PBE0-D3(BJ) predicts that the gas-phase reaction PbCl4 → PbCl3 + Cl has a Pb-Cl distance to the leaving ligand in the reactant of 2.374 Å, a total Wiberg-Mayer bond order to the leaving ligand of 0.82, a relaxed force constant of the bond that breaks of 214 N/m, a Bader charge on the leaving ligand in the reactant of -0.43 e and an electronic dissociation energy to unrelaxed fragments of 255 kJ/mol.